regular Si-Si bond with added H and OH near the interface of SiO2 on Si0.5Ge0.5(001) strained to Si, 1.6 Å from interface 1 on the Si0.5Ge0.5 side / TASK (remark: one site in one model; one charge is only metastable; a lower structure may be missing; its depth differs with its charge; the same calculation in HSE06 missed its lab check) / thermodynamic charge-state transition energy (+2/0) from the valence band top of Si0.5Ge0.5 -0.79 eV